Calculations on In3B5N6As2 [Pmm2] with r2SCAN+D3(BJ) (remark: doubtful: it relaxed to a cell whose proportions differ from the given one's by over 8%) yield a formation energy of 0.25 eV per atom. Calculations on Fe$_{2}$IrCo$_{2}$NiGa$_{2}$ [P$\bar{4}$m2, No. 115] with DFT-PBEsol yield a formation energy of -0.22 eV per atom. With DFT-HSE06, we obtain for ScRhInAl4 [P4/mmm] a formation energy of -0.70 eV per atom. Calculations on TaFeIrNi [Pmmm] with PET-OMat-S (machine-learned potential) yield a formation energy of -0.40 eV per atom. Calculations on CaHfPb$_{2}$O$_{6}$ (calcium hafnium lead oxide) [F$\bar{4}$3m, No. 216] with DFT-r2SCAN (remark: doubtful: two programs disagree under PBEsol) yield a formation energy of -2.27 eV per atom. With DFT-PBEsol, we obtain for Na$_{2}$ZnSiS$_{4}$ [Pc, No. 7] a formation energy of -0.96 eV per atom. With WC, we obtain for LaCu [P63/mmc] a formation energy of -0.07 eV per atom. With DFT-PBEsol, we obtain for LaYTa$_{2}$O$_{8}$ (lanthanum yttrium tantalum oxide) [I$\bar{4}$, No. 82] a formation energy of -3.32 eV per atom. Calculations on the Zr-Ga compound Zr$_{3}$Ga$_{2}$ [P4/mbm, No. 127] with DFT-HSE06 yield a formation energy of -0.61 eV per atom. Calculations on the V-Mn-Sn compound VMn$_{2}$Sn [P4/mmm, No. 123] with DFT-r2SCAN (remark: doubtful) yield a formation energy of -0.14 eV per atom. Calculations on YPtP (yttrium platinum phosphide) [P$\bar{6}$m2, No. 187] with DFT-r2SCAN yield a formation energy of -1.53 eV per atom. Calculations on monoclinic L-histidine (C$_{6}$H$_{9}$N$_{3}$O$_{2}$) with DFT (LDA) (remark: doubtful: it includes the strain energy of another functional's geometry) yield a formation energy of -0.51 eV per atom.